DFT results

| compound | theory | valence band offset of Ar with respect to BN [eV] | conduction band offset of Ar with respect to BN [eV] |
|---|---|---|---|
| cubic Ar(111) grown on hexagonal BN(0001) | r2SCAN+rVV10 with HSE06 band edges | -4.34 | 0.557 |